Simulation summary

Compound & Symmetry & System & Method & Strain energy per atom [meV/atom] & avg. in-plane stress (+ = tension) [GPa] \\
\hline
PrRu3B2 & P6/mmm & -3% biaxial strain in the (0001) plane, other dimensions held & SevenNet-0 (machine-learned potential) & 39.90 & -16.84 \\